Calculated properties

Hf₄Zr₂GaBi₂ (Amm2); DFT-r2SCAN; mean distance from Zr to its 11 nearest neighbours 3.214 Å
Zr₂TiPdNi₃P₄ (Pm); DFT-r2SCAN; mean distance from Zr to its 11 nearest neighbours 2.770 Å; mean distance from Ti to its 11 nearest neighbours 2.743 Å
HfZr₅Sn₂Ge (Amm2); DFT-r2SCAN; mean distance from Zr to its 11 nearest neighbours 3.164 Å
Zr₃PdNi₃P₄ (Pm); DFT-r2SCAN; mean distance from Zr to its 11 nearest neighbours 2.797 Å